PBEsol ΔSCF on r2SCAN+rVV10 geometries run on Ge(100)-(2×1) with the dangling bond of every dimer atom saturated by one H, Si atom (in C4H13N2Si; bonded to H and 2 N, and to Ge of the surface) of the adsorbed product of the step Ge-H* + SiH(NMe2)3 → Ge-SiH(NMe2)2* + HNMe2, coverage 0.78 per nm² (remark: its lab check passed, but had no case like this; the product may have lower forms) finished: binding energy E_b of the silicon 2p3/2 level with respect to the vacuum level of the surface without adsorbates (calibrated to one measured line) = 104.94 eV
r2SCAN ΔSCF on r2SCAN+rVV10 geometries run on clean AlN(10-10), Si atom (bonded to 3 H and N, and to N of the surface) of intact adsorbed SiH3(NMe2), coverage 1.08 per nm² (remark: its lab check passed, but had no case like this; at best metastable, as a reacted form is lower) finished: binding energy E_b of the silicon 2p3/2 level with respect to the vacuum level of the surface without adsorbates (calibrated to one measured line) = 106.14 eV
RPBE ΔSCF on r2SCAN+rVV10 geometries run on adsorbate-free (111) surface of CoSi2 with Si/Co/Si as its top three atomic layers, surface Si atom (bonded to 3 Co and 2 Si, and to Cl and W of the adsorbate; 0.1 Å below the adsorbate-free surface's top heavy atom) beside intact adsorbed WOCl4, coverage 0.91 per nm² (remark: its lab check passed, but had no case like this; partly dissociated, with a bond stretched by over 18%; at best metastable, as a reacted form is lower) finished: Si 2p3/2 BE (vs. E_F, one-point calibration to experiment) = 99.33 eV, ΔBE(Si 2p3/2) vs. the substrate peak = -0.17 eV
PBEsol ΔSCF on r2SCAN+rVV10 geometries run on bare (010) surface of NiSi (space group Pnma, b < a and b < c), surface Si atom (bonded to 4 Ni and Si, and to C of the adsorbate; level with the adsorbate-free surface's top heavy atom) beside intact adsorbed CoCp2, coverage 0.89 per nm² (remark: its lab check passed, but had no case like this; the thin slab distorts; the surface is metastable, as it has a lower form; partly dissociated, with a bond stretched by over 18%; a bond of the surface opens) finished: Si 2p3/2 BE (vs. E_F, one-point calibration to experiment) = 99.63 eV, ΔBE(Si 2p3/2) vs. the substrate peak = -0.13 eV
RPBE ΔSCF on r2SCAN+rVV10 geometries run on bare C54-TiSi2(001), surface Si atom (bonded to 2 Si and 4 Ti, and to Si of the adsorbate; 0.2 Å below the adsorbate-free surface's top heavy atom) beside intact adsorbed SiH2(NHtBu)2, coverage 0.64 per nm² (remark: its lab check passed, but had no case like this; the thin slab distorts; the surface is metastable, as it has a lower form; at best metastable, as a reacted form is lower) finished: Si 2p3/2 BE (vs. E_F, one-point calibration to experiment) = 99.01 eV, ΔBE(Si 2p3/2) vs. the substrate peak = -0.07 eV
r2SCAN ΔSCF on r2SCAN+rVV10 geometries run on hydroxylated monoclinic ZrO2(-111), with 4.5 bridging OH per nm², Si atom (bonded to O and 3 C) of intact adsorbed SiMe3(OMe), coverage 0.75 per nm² (remark: its lab check passed, but had no case like this; a bond of the surface opens) finished: binding energy E_b of the silicon 2p3/2 level with respect to the vacuum level of the surface without adsorbates (calibrated to one measured line) = 106.16 eV
PBEsol ΔSCF on r2SCAN+rVV10 geometries run on amorphous SiO2 surface at a coverage of 4.1 Si-CH3 groups per nm², surface Si atom (bonded to 2 O and C, and to O of the adsorbate; 0.4 Å below the adsorbate-free surface's top heavy atom) beside reacted Hf(OiPr)4 (split into C9H21HfO3 (on O) and C3H7O (on Si)), coverage 0.34 per nm² (remark: its lab check passed, but had no case like this; one small patch, and a learned potential made the glass; other products may be lower) finished: binding energy E_b of the silicon 2p3/2 level with respect to the vacuum level of the surface without adsorbates (calibrated to one measured line) = 107.21 eV, ΔBE(Si 2p3/2) vs. the substrate peak = -0.63 eV
r2SCAN ΔSCF on r2SCAN+rVV10 geometries run on Si(100)-(2×1) with the dangling bond of every dimer atom saturated by one H, surface Si atom (bonded to H and 2 Si, and to F of the adsorbate; 0.1 Å above the adsorbate-free surface's top heavy atom) beside adsorbed atomic F, coverage 0.85 per nm² (remark: its lab check passed, but had no case like this; a bond of the surface opens) finished: binding energy E_b of the silicon 2p3/2 level with respect to the vacuum level of the surface without adsorbates (calibrated to one measured line) = 105.24 eV, ΔBE(Si 2p3/2) vs. the substrate peak = 1.39 eV, initial-state component of the Si 2p3/2 binding energy shift with respect to the substrate line = 0.73 eV, final-state (screening) contribution to the Si 2p3/2 binding energy shift from the substrate line = 0.66 eV
PBEsol ΔSCF on r2SCAN+rVV10 geometries run on clean β-Si3N4(10-10) surface, surface Si atom (bonded to 3 N, and to C of the adsorbate; 0.5 Å above the adsorbate-free surface's top heavy atom; one of 2 alike) beside reacted GaMe3 (split into CH3Ga (on N) and 2 × CH3 (on Si)), coverage 0.76 per nm² (remark: its lab check passed, but had no case like this; other products may be lower) finished: binding energy E_b of the silicon 2p3/2 level with respect to the vacuum level of the surface without adsorbates (calibrated to one measured line) = 107.39 eV, ΔBE(Si 2p3/2) vs. the substrate peak = 0.12 eV
r2SCAN ΔSCF on r2SCAN+rVV10 geometries run on clean Si0.5Ge0.5(100)-p(2×2) with buckled dimers, surface Si atom (bonded to 2 Si and Ge, and to S of the adsorbate; 0.7 Å below the adsorbate-free surface's top heavy atom) beside intact adsorbed EtSH, coverage 0.82 per nm² (remark: its lab check passed, but had no case like this; one random arrangement of the alloy) finished: binding energy E_b of the silicon 2p3/2 level with respect to the vacuum level of the surface without adsorbates (calibrated to one measured line) = 104.69 eV, ΔBE(Si 2p3/2) vs. the substrate peak = 0.48 eV, initial-state component of the Si 2p3/2 binding energy shift with respect to the substrate line = 0.36 eV, final-state (screening) contribution to the Si 2p3/2 binding energy shift from the substrate line = 0.12 eV
PBEsol ΔSCF on r2SCAN+rVV10 geometries run on non-crystalline Si2N2O with 1.7 NH2, 3.4 OH and 3.4 NH terminations per nm², surface Si atom (bonded to O and 3 N, and to O of the adsorbate; 2.0 Å below the adsorbate-free surface's top heavy atom) beside intact adsorbed MeCHO, coverage 0.85 per nm² (remark: its lab check passed, but had no case like this; one small patch, and a learned potential made the glass; the surface is metastable, as it has a lower form; at best metastable, as a reacted form is lower) finished: binding energy E_b of the silicon 2p3/2 level with respect to the vacuum level of the surface without adsorbates (calibrated to one measured line) = 107.08 eV, ΔBE(Si 2p3/2) vs. the substrate peak = 0.62 eV
r2SCAN ΔSCF on r2SCAN+rVV10 geometries run on hydroxylated m-HfO2(-111) slab with 2.3 singly coordinated and 2.3 bridge-bonded OH groups per nm² of surface, Si atom (in SiH3; bonded to 3 H, and to 2 O of the surface) of the adsorbed product of the step O-H* + SiH3(NSi2H6) → O-SiH3* + disilazane, coverage 0.76 per nm² (remark: its lab check passed, but had no case like this; the product may have lower forms) finished: binding energy E_b of the silicon 2p3/2 level with respect to the vacuum level of the surface without adsorbates (calibrated to one measured line) = 106.24 eV
r2SCAN ΔSCF on r2SCAN+rVV10 geometries run on bare 4H-polytype SiC(11-20), surface Si atom (bonded to 3 C, and to C of the adsorbate; 0.1 Å above the adsorbate-free surface's top heavy atom) beside reacted SiMe3Cl (split into C2H6ClSi (on C and Si) and CH3 (on Si)), coverage 0.93 per nm² (remark: its lab check passed, but had no case like this; other products may be lower) finished: binding energy E_b of the silicon 2p3/2 level with respect to the vacuum level of the surface without adsorbates (calibrated to one measured line) = 105.40 eV, ΔBE(Si 2p3/2) vs. the substrate peak = -0.14 eV, initial-state component of the Si 2p3/2 binding energy shift with respect to the substrate line = -0.37 eV, final-state (screening) contribution to the Si 2p3/2 binding energy shift from the substrate line = 0.23 eV
HSE06 ΔSCF on r2SCAN+rVV10 geometries run on amorphous InGaZnO4 with 6.9 OH per nm², Si atom (in Cl2HOSi; bonded to O and 2 Cl, and to O of the surface) of the adsorbed product of the step O-SiCl3* + H2O → O-SiCl2(OH)* + HCl (earlier: SiCl4 binds at O-H and loses Cl as HCl), coverage 0.86 per nm² (remark: its lab check passed, but had no case like this; one small patch, and a learned potential made the glass; the surface is metastable, as it has a lower form; the product may have lower forms) finished: binding energy E_b of the silicon 2p3/2 level with respect to the vacuum level of the surface without adsorbates (calibrated to one measured line) = 107.69 eV
RPBE ΔSCF on r2SCAN+rVV10 geometries run on Ru(0001) surface with a 1/4 ML p(2×2) oxygen adlayer in hcp hollow sites, Si atom (in C8H20N2Si; bonded to 2 N, and to O and 2 Ru of the surface) of reacted SiH2(NEt2)2 (split into C8H20N2Si (on O and Ru) and 2 × H (on Ru)), coverage 0.57 per nm² (remark: its lab check passed, but had no case like this; other products may be lower) finished: Si 2p3/2 BE (vs. E_F, one-point calibration to experiment) = 100.75 eV
r2SCAN ΔSCF on r2SCAN+rVV10 geometries run on bare W(110), Si atom (in SiH; bonded to H, and to 4 W of the surface) of the adsorbed product of the step SiH3* → SiH2* + H* (earlier: SiH4 dissociates at its bond to H), coverage 0.88 per nm² (remark: its lab check passed, but had no case like this; the product may have lower forms) finished: Si 2p3/2 BE (vs. E_F, one-point calibration to experiment) = 99.24 eV
r2SCAN ΔSCF on r2SCAN+rVV10 geometries run on adsorbate-free Cu(111), Si atom (bonded to 3 O and C) of intact adsorbed SiMe(OMe)3, coverage 1.14 per nm² (remark: its lab check passed, but had no case like this; the hole is probably overscreened in this small cell) finished: Si 2p3/2 BE (vs. E_F, one-point calibration to experiment) = 102.72 eV
PBEsol ΔSCF on r2SCAN+rVV10 geometries run on clean InP(110), Si atom (in Cl3Si; bonded to 3 Cl, and to P of the surface) of reacted SiCl4 (split into Cl3Si (on P) and Cl (on In)), coverage 0.68 per nm² (remark: its lab check passed, but had no case like this; other products may be lower) finished: binding energy E_b of the silicon 2p3/2 level with respect to the vacuum level of the surface without adsorbates (calibrated to one measured line) = 107.66 eV
PBEsol ΔSCF on r2SCAN+rVV10 geometries run on clean Cu2O(111), Si atom (in H8NSi3; bonded to 3 H and N) of reacted trisilylamine (split into H8NSi3 (on Cu and O) and H (on Cu)), coverage 0.81 per nm² (remark: its lab check passed, but had no case like this; another termination may be more stable; the surface is metastable, as it has a lower form; other products may be lower) finished: binding energy E_b of the silicon 2p3/2 level with respect to the vacuum level of the surface without adsorbates (calibrated to one measured line) = 106.27 eV
RPBE ΔSCF on r2SCAN+rVV10 geometries run on θ-TaN(0001), with a full layer of NH in the places of the next N, Si atom (in C3H9Si; bonded to 3 C, and to N of the surface) of the adsorbed product of the step N-H* + SiMe3(NMe2) → N-SiMe3* + HNMe2, coverage 1.12 per nm² (remark: its lab check passed, but had no case like this; an idealized termination; the program warned about the relaxation's electronic state; the slab is probably too thin, so it may be 0.4 eV off; the product may have lower forms; the hole is probably overscreened in this small cell) finished: Si 2p3/2 BE (vs. E_F, one-point calibration to experiment) = 100.48 eV
r2SCAN ΔSCF on r2SCAN+rVV10 geometries run on bare Ta(110), Si atom (bonded to N and 3 C) of intact adsorbed SiMe3(NMe2), coverage 0.81 per nm² (remark: its lab check passed, but had no case like this) finished: Si 2p3/2 BE (vs. E_F, one-point calibration to experiment) = 101.36 eV
HSE06 ΔSCF on r2SCAN+rVV10 geometries run on zinc-blende ZnS(110) with a monolayer of H2S (one per top-layer Zn) that is one-third dissociated to SH and H, Si atom (in C5H16NSi, which has no bond to the surface; bonded to 3 C and N) of reacted SiMe3(NMe2) (turned into C5H16NSi (with H from the slab, with no bond to the surface)), coverage 0.82 per nm² (remark: its lab check passed, but had no case like this; the surface is metastable, as it has a lower form; other products may be lower) finished: binding energy E_b of the silicon 2p3/2 level with respect to the vacuum level of the surface without adsorbates (calibrated to one measured line) = 107.23 eV
r2SCAN ΔSCF on r2SCAN+rVV10 geometries run on clean GaN(10-10), Si atom (in C6H16NSi; bonded to 2 H and N, and to N of the surface) of reacted SiH3(NiPr2) (split into C6H16NSi (on Ga and N) and H (on Ga)), coverage 1.01 per nm² (remark: its lab check passed, but had no case like this; other products may be lower) finished: binding energy E_b of the silicon 2p3/2 level with respect to the vacuum level of the surface without adsorbates (calibrated to one measured line) = 106.30 eV
PBEsol ΔSCF on r2SCAN+rVV10 geometries run on clean β-Ga2O3(010) surface, Si atom (bonded to 3 C and N) of intact adsorbed SiMe3(NMe2), coverage 0.73 per nm² (remark: its lab check passed, but had no case like this; the surface is metastable, as it has a lower form) finished: binding energy E_b of the silicon 2p3/2 level with respect to the vacuum level of the surface without adsorbates (calibrated to one measured line) = 106.88 eV